[transition-state theory on r2SCAN+rVV10] hydrogenated amorphous carbon (a-C:H) with 36% H (modelled as C96H54), reaction C=C + HBr → C(Br)-CH of one molecule with one C=C bond, at one 1.34 Å bond picked as typical, with the attacked C bonded to 1 H and 2 C, and the double bond's other C to 3 C at angles of 113° and 127° to the bond (remark: not checked against measurements; the glass is a bond-switching model; the highest of 2 saddles; no tunnelling or back reaction): log10 of the prefactor in s⁻¹ (including the zero-point term, 25 °C) = 11.8, log10 of the prefactor in s⁻¹ (including the zero-point term, 400 °C) = 12.1, log10 of the prefactor in s⁻¹ (including the zero-point term, 900 °C) = 12.1
[transition-state theory on r2SCAN+rVV10] amorphous As2Se3, reaction As-Se + NH3 → As-NH2 + H-Se of one molecule with one As-Se bond, at one 2.46 Å bond picked for a low transition state, with the attacked As bonded to 3 Se, and the leaving Se to 2 As at an angle of 91° to the bond (remark: not checked against measurements; a learned potential made the glass; no tunnelling or back reaction): log10 of the prefactor in s⁻¹ (including the zero-point term, 25 °C) = 13.9, log10 of the rate constant in s⁻¹ (once the molecule is beside the bond, 400 °C) = 5.1, log10 of the rate per bond in s⁻¹ (in equilibrium with the gas at 1 bar, 400 °C) = 0.3, log10 of the prefactor in s⁻¹ (including the zero-point term, 400 °C) = 12.5, log10 of the rate constant in s⁻¹ (once the molecule is beside the bond, 900 °C) = 7.9, log10 of the rate per bond in s⁻¹ (in equilibrium with the gas at 1 bar, 900 °C) = 2.5
[transition-state theory on r2SCAN+rVV10] non-crystalline Ta3N5, reaction Ta-N + NH3 → Ta-NH2 + H-N of one molecule with one Ta-N bond, one typical reaction site, bond length 2.06 Å, first shell of the attacked Ta: 5 N, of the leaving N: 4 Ta at 100°, 112° and 134° to the bond (remark: not checked against measurements; a learned potential made the glass; other bonds change too; includes the molecule's move from another atom, where it may react more easily; the attacked bond doesn't fully break; no tunnelling or back reaction): log10 of the prefactor in s⁻¹ (including the zero-point term, 25 °C) = 15.5, log10 of the prefactor in s⁻¹ (including the zero-point term, 400 °C) = 14.1, log10 of the prefactor in s⁻¹ (including the zero-point term, 900 °C) = 13.6
[transition-state theory on r2SCAN+rVV10] non-crystalline Al2SiO5, reaction Si-O + HCl → Si-Cl + H-O of one molecule with one Si-O bond, scission of a representative 1.61 Å bond, with 4 O around the attacked silicon and 2 Si subtending 144° at the leaving oxygen (remark: not checked against measurements; a learned potential made the glass; other bonds change too; includes the molecule's move from another atom, where it may react more easily; rough, as the saddle's unstable mode wasn't resolved; no tunnelling or back reaction): log10 of the prefactor in s⁻¹ (including the zero-point term, 25 °C) = 11.4, log10 of the prefactor in s⁻¹ (including the zero-point term, 400 °C) = 12.2, log10 of the prefactor in s⁻¹ (including the zero-point term, 900 °C) = 12.5